Q: What does MACE-MPA-0 (machine-learned potential) give for Au₂AgSn₃ [P3̄m1, no. 164]?
A: The volume is 24 Å³ per atom.

Task: estimate the EAM (force field) result for Co₂AgAu [P6̄m2, no. 187].
Answer: volume 14 Å³ per atom